crystal	symmetry	theory	remark	energy of formation [eV per atom]
monoclinic Ga3LuO6	Cm	MACE-MPA-0+D3(BJ) (machine-learned potential)	-	-2.51
tetrataenite (FeNi)	-	DFT (PBEsol)	-	-0.05
Hg2ZnTe3	Imm2	PBE+D3	-	-0.21
Ge2Si3	C2/m	DFT (PBEsol)	-	0.02
tetragonal SnCdNa2S4	I-42m	PET-OMat-S (machine-learned potential)	-	-0.75
PdPt3Se4S4	P-1	TPSS	doubtful: it includes the strain energy of another functional's geometry	-0.18
monoclinic BiAs3Sb4Se6Te6	Pm	PET-OMat-S (machine-learned potential)	doubtful: it includes the strain energy of another functional's geometry	-0.12
trigonal Al3NiFe2	P-3m1	DFT (PBE)	doubtful: it includes the strain energy of another functional's geometry	-0.43